According to revTPSS, LiMnAs (space group P4/nmm) (remark: not the ground state) has a magnetic moment of 1.0 μB/atom.